formula & space group & system & method & theoretical direct gap E$_g$,dir [eV] \\
\hline
nickel diselenide & P$\bar{3}$m1, trigonal & ultrathin sheet, 1L & HISS & 1.395 \\